Simulation summary

Q: What does r2SCAN ΔSCF on r2SCAN+rVV10 geometries give for an N atom (bonded to 2 C and Hf; accepting an H bond from O) of intact adsorbed HfCp(NMe2)3 on a-HfO2 (6.7 OH/nm²) (coverage 0.84 × 10¹⁴ cm⁻²) (remark: not checked against measurements; one small patch, and a learned potential made the glass; at best metastable, as a reacted form is lower; a bond of the surface opens)?
A: The core-level N 1s binding-energy shift (relative to N bonded to 2 C and Hf in gaseous HfCp(NMe2)3) is -0.12 eV, the initial-state part of the N 1s shift (relative to N bonded to 2 C and Hf in gaseous HfCp(NMe2)3) is 0.81 eV and the final-state (screening) part of the N 1s shift (relative to N bonded to 2 C and Hf in gaseous HfCp(NMe2)3) is -0.93 eV.